Calculated properties

Task: estimate the r2SCAN on HSE06 geometries result for a niobium dopant on a zirconium site paired with an oxygen vacancy (Nb_Zr–V_O) in m-zirconium(IV) oxide (charge -2, spin 1/2, on the O site with 4 Zr at a mean 2.21 Å, about C1 symmetry, nucleus: Zr with 6 O at 2.08 to 2.26 Å, 3.2 Å from the atom with the most spin).
Answer: local spin population from Voronoi analysis -0.001 electrons

Q: What does r2SCAN+rVV10//rev-vdW-DF2 give for the reaction Ir(acac)(CO)2* → Ir(CH3C(O)CC(CH3)O)(CO)2* + H* on Ir(211) precovered with 5.5 H per nm² (1.82 nm² cell, acac: acetylacetonate) (remark: the same calculation in rev-vdW-DF2 missed its lab check on clean surfaces' barriers; an adsorbed state may be short-lived; the barrier may be far too high, as the path may not begin at the reactant's lowest pose)?
A: The intrinsic activation energy of the surface step, from the adsorbed reactant is 0.76 eV.